Calculated properties

An O atom (neighbours Ga at 1.85 Å (which has 5 O), Ga at 1.85 Å (4 O), Ga at 1.98 Å (5 O)) in non-crystalline In-Ga oxide of metal composition In:Ga = 1:2 (undefected host, quenched structure no. 2, broadening width 1 eV, energies corrected to reproduce the experimental peak in ZnO) was studied in r2SCAN with half a core hole (remark: not checked against measurements; a learned potential made the glass), where its absolute height of the 1st of 3 peaks in the oxygen K-edge absorption spectrum equals 1.25 Mb, its oxygen K-edge photoabsorption cross section at peak 2 of 3 equals 0.95 Mb and its O K-edge XAS peak height (absolute cross section, 3rd of 3 peaks) equals 0.39 Mb.
Within DFT-PBEsol, NaCl-type MgO with 2 Ge on Mg sites and 2 vacant Mg sites in 16 formula units (lowest-energy configuration found, zero stress, space group P4mm, pseudocubic axes with a ≤ b ≤ c) (remark: not checked against measurements) is found to have an a of 4.151 Å, a lattice parameter b of 4.222 Å, a lattice constant c of 4.222 Å and a volume per f.u. of 18.50 Å^3.
Within DFT-PBEsol, a complex of a carbon dopant on a nitrogen site and a magnesium dopant on a boron site (CN–MgB) in h-BN (P6_3/mmc) (defect charge 0, point-group symmetry C1, measured lattice constants) is found to have an average distance between the defect C atom and 2 neighboring B atoms of 1.476 Å.
An O atom (bonded to 3 Ga; 3.23 Å from the defect) at an O vacancy with one H 3.9 Å away (charge +1; as H on metal; the missing O was bonded to 3 Ga; the metals nearest to the vacant site are Ga at 1.8 Å, Ga at 2.1 Å, Ga at 2.4 Å, Ga at 2.9 Å and Ga at 3.2 Å) in non-crystalline Ga-Zn oxide of metal composition Ga:Zn = 5:1 was studied in LAK on r2SCAN geometries (remark: such values missed their lab check; a learned potential made the glass), where its C_Q(¹⁷O) equals 5.61 MHz.
Within DFT (r2SCAN), Pt migration by the vacancy mechanism in V2AlC (P63/mmc) (on Al's site, paired with a vacancy of Al) (remark: not checked against measurements) is found to have a vacancy–solute binding energy, positive for attraction of 0.00 eV.
In on Bi's site in BiSbTe3 (P2/m) (an ordered alloy) was studied in DD-RSH-CAM, where its shortest In–Te separation, defect charge 0 equals 2.95 Å and its In off-site displacement, q = 0 equals 0.05 Å.
thermal ALD Ru on Ru(10-11) (precursor Ru(C6H6)(CHD), reactant H2) (doses: 10 Pa for 2 s then 100 Pa for 10 s, with 5 s purges, chd: 1,3-cyclohexadiene) was studied in a mean-field microkinetic model on r2SCAN+rVV10//rev-vdW-DF2 (worse than guessing on published processes) (remark: this model missed its lab check; the model has no sink for the precursor's carbon, so any that stays limits growth; no growth of Ru, with solid C favoured; that may be false, as this functional puts deposition too far uphill), where its net Ru deposition per ALD cycle at 400 °C equals 0.035 atoms/nm².
A phosphorus dopant on a germanium site (PGe) in quartz-type GeO2 (charge +1, C2 symmetry, local vibrational mode: the 7th highest of 9, mostly of atoms other than the defect's P, in a phonon gap) was studied in DFT (r2SCAN), where its fraction of the mode's kinetic energy on an O atom 1.54 Å from the defect's P (largest fraction among 4 such atoms) equals 0.22, its mode kinetic energy fraction on O at 1.54 Å from the defect P atom (2nd highest value among 4 such neighbors) equals 0.21, its fraction of the mode's kinetic energy on an O atom 1.54 Å from the defect's P (3rd largest fraction among 4 such atoms) equals 0.21, its fraction of the mode's kinetic energy on one O atom 1.54 Å from the defect P (4th largest among 4 such O atoms) equals 0.17 and its fraction of the mode's kinetic energy localized on the defect's P atom equals 0.07.
Within hybrid DFT (HSE06), an antimony dopant on a hafnium site (SbHf) in ZrHfO4 (Pc) (spin state with total moment 0 μB for defect charge +1 and 1 μB for defect charge 0) (remark: one charge is never the lowest (negative U); the host also self-traps holes; such barriers missed their lab check, and real ones can be far lower) is found to have a classical barrier to hole trapping by the defect in charge state 0, from configuration-coordinate curves of 1.21 eV and a nonradiative hole capture barrier in the Marcus approximation, charge state 0 before capture of 0.73 eV.
polar orthorhombic (Pca21) ZrO2 with La on 6.25% of the cation sites and compensating vacancies on 1.56% of the O sites ((111) film at +2% biaxial strain, one quasi-random Zr30La2O63 cell, lowest unconstrained path found for polarization reversal in 32 formula units) was studied in DFT (LDA) (remark: not checked against measurements), where its ferroelectric switching energy barrier equals 29.9 meV per formula unit.
Within r2SCAN molecular dynamics, the nitrogen recoil atom in Si2N2O (sinoite-type, a > b > c, coordinated by 3 Si, 200-atom cell, T = 0 K, initial velocity ~3° from directly away from one bonded atom, 60° from a bond vector toward a neighbor, 14° to c, aimed to miss the N atom 2.5 Å ahead by 1.1 Å) (remark: not checked against measurements) is found to have a total formation energy of the relaxed defects left by a recoil of 15.7 eV of 8.76 eV and a total formation energy of the relaxed defects left by a recoil of 17.2 eV of 8.76 eV.
Within DD-r2SCAN, a titanium vacancy defect (VTi) in anatase (TiO2) (total magnetic moment 2 μB for q = 0 and 1 μB for q = -1, metastable configuration at q = 0) (remark: one charge is never the lowest (negative U)) is found to have a mass-weighted atomic displacement between the relaxed 0 and -1 charge states of 8.32 amu^½ Å and a maximum ionic displacement between the 0 and -1 charge states of 1.45 Å.